model SiOCH: methylated a-SiO2, 2.8 Si-CH3 nm⁻², 1.4 OH nm⁻², inhibitor layer of isopropanol (bound by iPrOH + OH* → C3H7O* + H2O), 1.45 nm² cell by ωB97M-V//r²SCAN+rVV10 (remark: r2SCAN+rVV10 missed its lab check on layers' densities and losses; another form might fill its gaps; one patch of a glass that a learned potential made; the slab may have a lower form; this layer may not form) => saturation coverage (until sites run out or further molecules gain over 0.5 eV less than the first) 0.7 molecules per nm²